Crystal & Space group & Case & Theory & Remark & Result \\
\hline
α-quartz SiO2 & P3221 & Zr on Si's site next to interstitial K & DFT-HSE06 & the host may rearrange around Zr_Si–K_i(-1); Zr_Si–K_i(-1) may not be converged & E(1+/1-) - E$_{VBM}$ 6.48 eV; E$_{CBM}$ - E(1+/1-) 1.30 eV \\
In(SeO$_{3}$)(OH) & No. 2 & $\mathrm{Cl_{O}}$ center, 2i position, fractional coordinates 0.35, 0.88, 0.31 & DD-RSH-CAM & - & E(1+/1-) - E$_{VBM}$ 4.46 eV; E$_{CBM}$ - E(1+/1-) 2.42 eV \\
monoclinic ZrO$_{2}$ & No. 14 & $\mathrm{N_{O}}$–$\mathrm{Sc_{Zr}}$ pair & PBE0 & - & E(2+/1+) - E$_{VBM}$ 2.17 eV; E(1+/2-) - E$_{VBM}$ 2.54 eV \\
α-AgGaO$_{2}$ & No. 166 & $\mathrm{V_{Ag}}$ center & DFT-HSE06 & - & E(0/1-) - E$_{VBM}$ 0.09 eV; E$_{CBM}$ - E(0/1-) 1.93 eV \\
Ba$_{3}$TiS$_{5}$ & No. 140 & $\mathrm{F_{S}}$ center, crystallographic site 4c, frac. coords. [0, 0, 0] & r²SCAN+rVV10 with HSE06 band edges & - & E(1+/0) - E$_{VBM}$ 2.11 eV; E$_{CBM}$ - E(1+/0) 0.10 eV \\
Zn$_{2}$P$_{2}$S$_{6}$ & No. 12 & $\mathrm{Cl_{S}}$ center, crystallographic position 8j, x/a = 0.25, y/b = 0.33, z/c = 0.25 & DFT-HSE06 & - & E(1+/1-) - E$_{VBM}$ 1.70 eV; E$_{CBM}$ - E(1+/1-) 1.48 eV \\
AgCuAl2S4 & I-42m & Al on Cu's site & DFT-HSE06 & further charges may be stable & E(2+/0) - E$_{VBM}$ 1.78 eV; E$_{CBM}$ - E(2+/0) 0.79 eV \\
CsTa3O6(SeO3)2 & P-3m1, no. 164 & missing oxygen atom (V_O), crystallographic site 6i, (x, y, z) = (0.49, 0.51, 0.82) & r²SCAN with HSE06 band edges & further charges may be stable & E(2+/0) - E$_{VBM}$ 2.58 eV; E$_{CBM}$ - E(2+/0) 1.57 eV \\
Cu$_{2}$CdSnTeSe$_{3}$ & No. 8 & $\mathrm{F_{Te}}$ center & r²SCAN+rVV10 with HSE06 band edges & further charges may be stable & E(1+/1-) - E$_{VBM}$ 0.48 eV; E$_{CBM}$ - E(1+/1-) 0.11 eV \\
Sc$_{2}$S$_{3}$ & No. 70 & $\mathrm{Hf_{Sc}}$ center, on the 16g position, fractional coordinates 0.12, 0.12, 0.04 & DFT-HSE06 & further charges may be stable & E(1+/0) - E$_{VBM}$ 1.97 eV; E$_{CBM}$ - E(1+/0) 0.02 eV \\
RbOH·H$_{2}$O & No. 36 & $\mathrm{V_{Rb}}$ center & DFT-HSE06 & further charges may be stable & E(0/1-) - E$_{VBM}$ 1.45 eV; E$_{CBM}$ - E(0/1-) 4.69 eV \\
Ta$_{4}$Co$_{5}$As$_{5}$ & No. 82 & $\mathrm{V_{As}}$ center, crystallographic site 2c, frac. coords. [0, 0.5, 0.25] & r²SCAN with HSE06 band edges & further charges may be stable & E(1+/0) - E$_{VBM}$ 1.18 eV; E$_{CBM}$ - E(1+/0) 0.70 eV; E(0/1-) - E$_{VBM}$ 1.36 eV; E$_{CBM}$ - E(0/1-) 0.52 eV; E(1-/2-) - E$_{VBM}$ 1.59 eV; E$_{CBM}$ - E(1-/2-) 0.29 eV \\
ZnTe & F-43m & Al on Zn's site next to Cl on Te's site & DFT-r2SCAN & the host may rearrange around Al_Zn–Cl_Te(0); Al_Zn–Cl_Te(-2) can rearrange into a lower defect; the host may rearrange around Al_Zn–Cl_Te(-2); Al_Zn–Cl_Te can rearrange into a lower defect & E(0/2-) - E$_{VBM}$ 1.78 eV \\
AgHg$_{2}$AlS$_{4}$ & No. 121 & $\mathrm{V_{Hg}}$ center & DFT-HSE06 & further charges may be stable & E(4+/2+) - E$_{VBM}$ 0.07 eV; E$_{CBM}$ - E(4+/2+) 1.49 eV; E(2+/0) - E$_{VBM}$ 0.60 eV; E$_{CBM}$ - E(2+/0) 0.96 eV; E(0/2-) - E$_{VBM}$ 0.71 eV; E$_{CBM}$ - E(0/2-) 0.85 eV \\
half-Heusler ScPdSb & - & $\mathrm{Se_{Sb}}$ center & DFT-HSE06 & further charges may be stable & E(1+/0) - E$_{VBM}$ 0.44 eV; E$_{CBM}$ - E(1+/0) 0.03 eV \\
theta-Al$_{2}$O$_{3}$ & - & $\mathrm{Ga_{Al}}$ center & DFT-r2SCAN & at or just beyond a band edge in HSE06 & E(0/1-) - E$_{VBM}$ 5.92 eV \\